First-principles data

Task: estimate the DFT (PBEsol) result for an isolated Mo adatom on Cu(111) with 25% Ni in the top layer (remark: not checked against measurements; the added element's arrangement is assumed).
Answer: hopping barrier along the easiest diffusion direction 0.538 eV